## the reaction N2O* → NO* + N* on Mo(110) precovered with 4.5 N(CH3)2 per nm², 1.12 nm² cell
harmonic transition-state theory on r2SCAN+rVV10//rev-vdW-DF2 results
remark: the same calculation in rev-vdW-DF2 missed its lab check on clean surfaces' barriers; the layer rearranges into a higher form than its reference, and a lower one may exist; no saddle, as the path falls straight to the products
log10 of the backward rate constant in s⁻¹ (300 °C, per site at unit coverages): -11.7

## reaction Ru(PhEt)(chd)* → Ru(chd)* + PhEt* on Ru(10-11), PhEt: ethylbenzene, chd: 1,3-cyclohexadiene
harmonic transition-state theory on RPBE//rev-vdW-DF2 results
remark: an adsorbate's ring lies on the surface, and has nearly left its metal; the path may rise further; only an estimate, as no saddle converged
log10 of the backward rate constant in s⁻¹ (300 °C, per site at unit coverages): -14.3

## reaction Hf(CH3)2Cp2* + H* → Hf(CH3)Cp2* + CH4* on Hf/N-terminated HfN(100)
harmonic transition-state theory on RPBE//rev-vdW-DF2 results
remark: further bonds break past the saddle
log10 of the backward rate constant in s⁻¹ (300 °C, per site at unit coverages): -1.1

## the reaction N2O* → N2* + O* on Ir(111) precovered with 7.8 CO per nm², 1.03 nm² cell
harmonic transition-state theory on r2SCAN+rVV10//rev-vdW-DF2 results
remark: the same calculation in rev-vdW-DF2 missed its lab check on clean surfaces' barriers
log10 of the backward rate constant in s⁻¹ (300 °C, per site at unit coverages): -6.6
log10 of the reaction probability per collision from the gas (300 °C, if the layer doesn't block it): -0.5